PBE gives MgSnO₃ (No. 221) a theoretical bandgap energy of 0.80 eV. As measured, MgSnO3 (phase not stated) has an optical gap of 3.38 eV (film, direct allowed, spray-deposited from 1:1 Mg:Sn solution, annealed at 500 C, Tauc plot). GFN1-xTB (tight binding) gives Sn₂Si (No. 74) (+0.5% uniaxial deformation along [010]) a strain energy of 0.116 meV/atom and a uniaxial normal stress (compression negative) of 0.279 GPa. MACE-MPA-0 (machine-learned potential) gives La₃Ga₂Al₂Cl (No. 8) (remark: without LO-TO splitting) an ω_max(Γ) of 288 cm⁻¹. PBE predicts that SnSi2Ge3 (I-4m2) (-0.75% biaxial strain in the (001) plane) (remark: without LO-TO splitting) has an ω_max(Γ) of 381 cm⁻¹. PBEsol predicts that In₂AsSb (No. 115) (+3% equibiaxial strain in (001)) has a strain along the (001) plane normal of -3.519 %. LDA predicts that NbMo (No. 65) (-2% equibiaxial strain in (001)) has a longest Nb bond length in the first coordination shell of 2.759 Å and a strain along the (001) plane normal of 2.084 %. GFN1-xTB (tight binding) gives Ga₂AlAs₃ (No. 156) a bulk modulus K of 57 GPa. r2SCAN gives ZrSi4GeN8 (I-4) (-1.6% biaxial strain in the (001) plane) a strain along the (001) plane normal of 2.636 %.